Computed values

* aqueous [ZnI2(H2O)2], tetrahedral, singlet: B3LYP-D4/C-PCM with 12 explicit outer waters mean bond length from Zn to I 2.615 Å, mean bond length from Zn to water 2.038 Å, number of hydrogen bonds donated to the outer waters 4, number of hydrogen bonds accepted from the outer waters 2